Compound, Space group, System, Functional, Remark, Result
anatase TiO2:Si (4 Si_Ti per 8 f.u.), -, "one quasi-random cell, stress-free", HSE06 on r2SCAN+rVV10 geometries, the same calculation in r2SCAN+rVV10 missed its lab check; these methods wrongly put other TiO2 phases below rutile, energy difference ΔE relative to the rutile structure -10.6 meV per formula unit
gas-phase ion-pair formation e⁻ + AlMe2(acac) → AlMe2⁺ + acac⁻ + e⁻, -, acac: acetylacetonato, PBE0-D3(BJ)//ωB97X-D3(BJ), not checked against measurements, thermochemical onset at 0 K 9.25 eV
amorphous indium zinc oxide with an atomic In:Zn ratio of 1:3, -, "Zn atom (bonded to 4 O; 2.50 Å from the defect) at interstitial H (charge +1; as a hydroxyl; nearest metals Zn at 2.4 Å, Zn at 2.5 Å, Zn at 2.6 Å, In at 2.7 Å and Zn at 2.8 Å)", r2SCAN, such values missed their lab check; a learned potential made the glass; includes a lasting rearrangement of the glass, ⁶⁷Zn quadrupole coupling constant (C_Q) 24.6 MHz; asymmetry parameter η of the electric field gradient tensor 0.62
TiAl3, I4/mmm, "dissolved Cu, rich limits set by the pure elements or spontaneous vacancies, ignoring other compounds", optB86b-vdW on r2SCAN geometries, the same calculation in r2SCAN missed its lab check; this route is in doubt, "equilibrium activation energy Q for diffusion via Al vacancies in the Ti-rich limit, measured from its lowest-energy site 2.91 eV; equilibrium activation energy Q for diffusion via Al vacancies in the Al-rich limit, measured from its lowest-energy site 3.80 eV"
gas-phase reaction B(iPr)Cl2 → BHCl2 + propene, -, -, ωB97M-V//PBE0-D3(BJ), this method missed its lab check, enthalpy of activation at 298 K (one step) 168.9 kJ mol⁻¹; one-step activation free energy at 298 K and 1 bar 174 kJ mol⁻¹; one-step activation free energy at 500 K and 1 bar 177 kJ mol⁻¹; one-step activation free energy at 700 K and 1 bar 180 kJ mol⁻¹
the reaction Co(NO)* → Co* + NO* on Co/Si-terminated CoSi(100) precovered with 15.4 Si per nm², -, 1.17 nm² cell, rev-vdW-DF2, "this method missed its lab check on clean surfaces' barriers; the surface itself rearranges; the layer rearranges into a higher form than its reference, and a lower one may exist; the program warned about an electronic state", reverse barrier referenced to the products adsorbed separately 1.74 eV
hydrogen interstitial (H_i) in a-In-Ga-Zn-O with In:Ga:Zn = 3:1:1, -, 168-atom sample no. 2, HSE06, a learned potential made the glass; not checked against measurements; the RPA puts such levels lower in energy; the trap may ionise in a larger cell, E_C − ε(+1/-1) with each charge state at its lowest-energy site -0.90 eV
amorphous TiO2 with 4.1 OH per nm², -, "reaction O-H* + HfCl4 → O-HfCl3* + HCl at a full inhibitor layer of 3-hexyne (bound by hexyne + H* → C6H11*; 2.7 per nm²), 1.46 nm² cell", HSE06-D3(BJ)//r2SCAN+rVV10, not checked against measurements; one patch of a glass that a learned potential made, adsorbed-product state energy with respect to the isolated reactants -1.23 eV
hydrogen-free silicon oxycarbide glass with 9 atomic percent carbon (simulated as Si42C10O64), -, "one HF molecule, at one cell's bottleneck, in a ring of 9 Si and 9 O atoms, centred 2.42 Å from the nearest atom of the undisturbed glass, closest contact H to O 1.57 Å", transition-state theory on r2SCAN+rVV10, "not checked against measurements; the glass is a bond-switching model; may hold only below about 10^3 Pa; for the intact gas, which may also react with the glass; uncertain by an order of magnitude or more; a real film may be far more permeable", decimal logarithm of the permeability P (mol m⁻¹ s⁻¹ Pa⁻¹) of that simulation cell in the dilute-gas limit at 25 °C -12.0
gas-phase reaction HfCp2Cl2 + HF → HfCp2FCl + HCl, -, -, transition-state theory on ωB97M-V//PBE0-D3(BJ), not checked against measurements; the barrier from the reactants' complex may be much higher, log10 k_eff (s⁻¹) per molecule at 100 Pa co-reactant pressure and 200 °C -0.1; log10 k_eff (s⁻¹) per molecule at 100 Pa co-reactant pressure and 300 °C 0.3; log10 k_eff (s⁻¹) per molecule at 100 Pa co-reactant pressure and 400 °C 0.6
adsorbed SiCl4 on Si(111):Cl with every surface Si site bearing one Cl, -, "coverage 0.87 per nm², intact", r2SCAN+rVV10, -, "Q_Bader(adsorbate), net 0.01 e; adsorption-induced change in vacuum level, ΔE_vac 0.00 eV"
initial complex formed between InF3 and CH3OH in the gas phase before protolytic cleavage to In(CH3O)F2 and HF, -, singlet, r2SCAN-D4//ωB97X-D3(BJ), not checked against measurements, "H(298 K) − ΣH(free reactants, 298 K) -108.4 kJ mol⁻¹"
clean W(110) surface, -, "reaction MoCl5 → MoCl4* + Cl* at a full inhibitor layer of butyltrihydroxysilane (bound by Si(nBu)(OH)3 → SiC4H11O3* + ½ H2; 5.4 per nm²), 1.48 nm² cell, gas at 10 Pa", transition-state theory on rev-vdW-DF2//r2SCAN+rVV10, "not checked against measurements; each molecule is taken to wait as the bound ion; from a constrained structure, not a true saddle; the adsorbed precursor is ionized, so this holds only at about one per cell; the inhibitors move aside, over an unknown barrier; with estimated vibrations", log10 of the forward rate constant from the adsorbed state (s⁻¹) at 400 °C -31.6
reaction Rh(acac)3(g) + 3 AlH3(N(CH3)3)(g) → Rh(s) + 3 AlH2(acac)(g) + 3 N(CH3)3(g) + 3/2 H2(g), -, acac: acetylacetonate, RPBE//rev-vdW-DF2, "this method missed its lab check, putting depositions too far uphill", reaction energy (electronic) -4.72 eV; Gibbs free energy of reaction at 200 °C and 1 bar partial pressure of each gas -7.52 eV; Gibbs free energy of reaction at 300 °C and 1 bar partial pressure of each gas -8.04 eV; Gibbs free energy of reaction at 400 °C and 1 bar partial pressure of each gas -8.57 eV
"TiO2:Y (rutile, 2 Y_Ti + 1 V_O in 8 f.u.)", -, "lowest arrangement found, (110) film clamped to the lattice of SnO2, space group Imm2, the ideal rutile cell's axes a ≤ b", PBEsol, the same calculation in r2SCAN+rVV10 missed its lab check; for one orientation of the dopants; r2SCAN+rVV10 missed a lab check of how strain shifts anatase's soft mode; undoped rutile TiO2 comes out much too soft, soft TO mode frequency for E ∥ a 85 1/cm; frequency of the soft mode polarized along b 85 1/cm; soft-mode frequency (E ∥ c) 80 1/cm; ratio of the soft-mode dielectric strength to the ionic permittivity along a 0.10; ratio of the soft-mode dielectric strength to the ionic permittivity along b 0.10; relative contribution of the soft mode to the lattice dielectric constant along c 0.44
α-quartz SiO2, "P3221, no. 154", "complex formed by As at the Si position and interstitial H, charge -1, spin 1/2, about C1 symmetry, nucleus: Si with 4 O at 1.60 to 1.63 Å, 3.04 Å from the atom with the most spin", HSE06, this charge is never the stable one, net spin within the atom's Voronoi cell 0.002 electrons; net s-electron spin within the atom's projector augmented-wave sphere 0.001 electrons; p-orbital spin population in the atom's PAW sphere 0.001 electrons
SiH4 adsorbed at the bare (100) facet of TaC, -, "coverage 0.78 per nm², intact", rev-vdW-DF2, the same calculation in r2SCAN+rVV10 missed its lab check, "E_slab+ads − E_slab − E_ads,free -0.93 eV"
Sr substituting for Hf at the 180° domain wall on (010) in ferroelectric orthorhombic (Pca2_1) HfO2, -, "with the tetragonal pattern reversed and the polar layers in register, which is locally Pbca, charge -2, defect at (0, 0, 0) of the non-polar parent's cell, one defect per 53 Å² of wall, wall moving with oxygen crossing the cation plane", PBEsol on r2SCAN+rVV10 geometries, "not checked against measurements; uncorrected for its images' field, which can attract the wall", "E_a for the wall step through the defect, easier direction 0.807 eV; ΔE‡ of the domain-wall step through the defect, harder direction 0.896 eV; overall activation energy for the domain wall to cross the defect, easier direction 0.962 eV; overall energy barrier for the domain wall to pass the defect, harder direction 1.060 eV"
Al(NMe2)3 adsorbed on bare Cu(111), -, "coverage 0.67 per nm², intact", vdW-DF2, "the same calculation in r2SCAN+rVV10 missed its lab check; counts from the monomer, though the vapour can be largely dimers", "E_slab+ads − E_slab − E_ads,free -0.76 eV"
"gas-phase electron–TiFCl3 collision process yielding the TiCl3⁺ fragment ion, a neutral F atom and 2 free electrons", -, -, r2SCAN-D4//ωB97X-D3(BJ), not checked against measurements, thermochemical onset at 0 K 14.44 eV
amorphous In2O3, -, "O atom (of a hydroxyl; neighbours In at 2.19 Å (which has 5 O), In at 2.25 Å (5 O), In at 2.54 Å (6 O); H at 0.978 Å; 0.98 Å from the defect) at interstitial H (charge +1; as a hydroxyl; nearest metals In at 2.6 Å, In at 2.6 Å, In at 2.6 Å, In at 3.1 Å and In at 3.5 Å)", LAK ΔSCF on r2SCAN geometries, "a learned potential made the glass; without the cell's charged background, about 0.2 eV higher per unit of positive charge", O 1s core-level shift (CLS) from the mean O binding energy in the pristine film 1.92 eV
gallium- and fluorine-doped tetragonal ZrO2 (space group P42/nmc) with Ga on 6.25% of the cation sites and F on 3.12% of the anion sites, -, "stress-free, one quasi-random Zr30Ga2O62F2 cell", r2SCAN, the same calculation in r2SCAN+rVV10 missed its lab check, "⟨ε^S⟩, static relative permittivity 44.6; ε_min^S (static, smallest principal value) 17.5; intermediate principal static dielectric constant at constant strain 36.0; largest principal static dielectric constant at fixed strain 80.2"
monoclinic ZrO2, P21/c, "Rh on Zr's site, net spin 1 μB at charge -2 and 0 μB at charge -3", r2SCAN, "one charge is never the lowest (negative U); such barriers missed their lab check, and real ones can be far lower", classical electron capture barrier at charge -2 from the configuration coordinate diagram 0.02 eV; Marcus barrier for electron capture in charge state -2 0.01 eV
"W native oxide, modeled as a-WO3 with 4.1 OH/nm²", -, "reaction MoCl5 → MoCl4* + Cl* at a full inhibitor layer of butanethiol (bound by BuSH + OH* → C4H9S* + H2O; 4.1 per nm²), 1.46 nm² cell, gas at 10 Pa", transition-state theory on rev-vdW-DF2//r2SCAN+rVV10, "not checked against measurements; from a constrained structure, not a true saddle; one patch of a glass that a learned potential made; the product can fall back, so it assumes a further step that takes 1 s; with estimated vibrations", "log10 of the site-normalised net rate (s⁻¹) at 250 °C, parallel reactions not considered -7.2; log10 of the site-normalised net rate (s⁻¹) at 400 °C, parallel reactions not considered -8.6; log10 of the site-normalised net rate (s⁻¹) at 550 °C, parallel reactions not considered -9.4"
aqueous cleavage of the Si-O bond of Si(C3H7)(OH)2-OSiH3 (a cluster model of a low-k film or a silane's monolayer) by water, -, "3 further explicit waters, in pure water, an alternative to the lowest path found, associative path", LC-ωPBE-D3(BJ)/SMD//B3LYP-D4, this method missed its lab check, "ΔG‡(25 °C, largest rise from reactants or any earlier minimum) 114.4 kJ mol⁻¹"
isolated system of one neutral palladium atom and one neutral bismuth atom, -, "lowest electronic state found, spin-unrestricted", scalar-relativistic MP2, unlike r2SCAN's, twice the total spin projection (2S_z) at 1.6 Å 1; twice the total spin projection (2S_z) at 2.2 Å 3
InGaZnO4 (indium gallium zinc oxide), "P2/m, no. 10", "complex formed by interstitial H and interstitial O, with its cations ordered, net spin 1 μB at charge +2 and 0 μB at charge +1, in a metastable form at charge +1", DD-r2SCAN, the pair isn't bound at some charges; from an extrapolated curve; such values missed their lab check, "reorganization energy in charge state +2, from the optimized geometry of charge state +1 1.38 eV"
"wurtzite AlN with Mg on 12.5% of the cation sites and Hf on 12.5% of the cation sites, with the dopants confined to every second basal plane", -, "stress-free, Al36Mg6Hf6N48 cell", r2SCAN, the same calculation in r2SCAN+rVV10 missed its lab check, "ε_∞,⊥ 4.65; electronic dielectric constant along [0001] 4.82"
gas-phase dissociative electron attachment e⁻ + AlMe(NCO) → AlMe + NCO⁻, -, -, CCSD(T)//ωB97X-D3(BJ), not checked against measurements, thermochemical onset at 0 K 0.15 eV
amorphous gallium zinc oxide with an atomic Ga:Zn ratio of 5:1, -, "Zn atom (bonded to 4 O and 1 H; to 5 O without the defect; 1.93 Å from the defect) at an O vacancy holding one H (charge -1; as H on metal; the missing O was bonded to 2 Ga and 2 Zn; nearest metals Ga at 1.4 Å, Ga at 1.7 Å, Ga at 2.1 Å, Ga at 3.0 Å and Ga at 3.6 Å)", r2SCAN, "not checked against measurements; a learned potential made the glass; metals trap two of the electrons, and in HSE06 such forms are almost never as stable as charge +1; without the cell's charged background, about 0.2 eV higher per unit of positive charge; with the core hole its sign may differ", "Zn 1s BE shift (initial state only) vs. mean Zn BE of the defect-free film -0.12 eV; Zn 1s binding energy shift in the initial-state approximation, relative to the same atom without the defect -0.08 eV"
"SiH3Cl/H/Si0.5Ge0.5(100)-(2×1) with 1 ML H, i.e. one H per surface dimer atom", -, "coverage 0.82 per nm², intact", rev-vdW-DF2//r2SCAN+rVV10, not checked against measurements; one random arrangement of the alloy, "E_slab+ads − E_slab − E_ads,free -0.27 eV"
reaction YO(OH)(g) + e⁻ → YO(g) + OH⁻(g), -, -, PBE0-D3(BJ)//ωB97X-D3(BJ), not checked against measurements, thermochemical onset at 0 K 2.88 eV